Compound, Space group, System, Functional, Remark, Result
indium fluoride, Pm-3m, -, BLYP, doubtful, hole mass (harmonic mean over directions) 3.323 m_e
ordered GaTe0.125Se0.875, P3m1, "-2.4% (0001) biaxial strain, out-of-plane dimension fixed", PBEsol+D3, -, hole mass (harmonic mean over directions) 0.257 m_e
Ga2ScAlO6, R3, -, PBEsol, doubtful, hole mass (harmonic mean over directions) 1.886 m_e
ordered Sn0.5Ge0.25Si0.25O2, Cmm2, "biaxial ε∥ = -3.6%, (010) plane", PBEsol, -, "hole mass (harmonic mean over directions) 1.467 m_e; energy relative to the unstrained cell 55.80 meV/atom; mean in-plane stress, positive in tension -25.44 GPa"